Simulation summary

| crystal | symmetry | theory | remark | highest zone-center phonon frequency [cm-1] |
|---|---|---|---|---|
| CsHgZn3As3 | Pmm2 | DFT-PBEsol | without LO-TO splitting | 205 |